Simulation summary

When an O atom (bonded to 2 Ga and 1 Zn; 2.18 Å from the defect) at interstitial H (charge +1; as a hydroxyl; nearest metals Ga at 2.5 Å, In at 2.6 Å, In at 2.8 Å, Zn at 2.8 Å and Ga at 2.8 Å) in non-crystalline InGaZnO4 is calculated with LAK on r²SCAN geometries (remark: such values missed their lab check; a learned potential made the glass), the quadrupole coupling C_Q of ¹⁷O is -2.97 MHz.

We ran harmonic transition-state theory on RPBE//rev-vdW-DF2 on the reaction CH3* → CH2* + H* on Al-terminated RuAl(100) precovered with 5.6 CH3 per nm² (cell cross-section 1.07 nm^2) and found that its log10 of the backward rate constant in s⁻¹ (300 °C, per site at unit coverages) is 4.9.

When Sc-doped wurtzite GaN with Sc on 50% of cation sites ((0001) film under 0% biaxial strain, one quasirandom Ga24Sc24N48 supercell, lowest of the unconstrained polarization-reversal paths found, 48 f.u. reversed) is calculated with GGA-PBEsol (remark: not checked against measurements), the switching barrier is 60.3 meV per formula unit.

When K replacing Ta (KTa) in B-Ta2O5 is calculated with HSE06 (remark: this charge state isn't settled), the distance from the K atom to its nearest neighbour, O (charge -4) is 2.30 Å and the displacement of the K atom from the lattice site (charge -4) is 0.11 Å.

We ran RPBE//rev-vdW-DF2 on the reaction cyclo[CCHCHCHCHCH]* → CHCHCHCHCHC* on Ru/Si-terminated CsCl-type RuSi(110) and found that its activation barrier from the adsorbed reactant is 1.55 eV.

When LaNiGa2 (Cmmm, no. 65) (r2SCAN-relaxed structure, a < c < b) is calculated with HSE06, the product ρλ of resistivity and mean free path (constant mean free path, along a) is 10.7 ×10⁻¹⁶ Ω m², the product ρλ of resistivity and mean free path (constant mean free path, along b) is 50.8 ×10⁻¹⁶ Ω m², the product ρλ of resistivity and mean free path (constant mean free path, along c) is 9.10 ×10⁻¹⁶ Ω m² and the product ρλ of resistivity and mean free path (constant mean free path, from the conductivity's mean over directions) is 13.5 ×10⁻¹⁶ Ω m².

When CH3CH2CH2CH adsorbed on Pt(111) is calculated with rev-vdW-DF2, the net Bader charge on the adsorbate is 0.05 e, the work function change on adsorption (one adsorbate per 1.29 nm²) is -0.62 eV and the highest harmonic wavenumber of the adsorbate is 3015 cm-1.

We ran GGA-PBEsol on the Rh(401) surface (Fm-3m, no. 225) (off-cut from (100), not reconstructed) (remark: not checked against measurements) and found that its surface energy is 3.02 J/m2.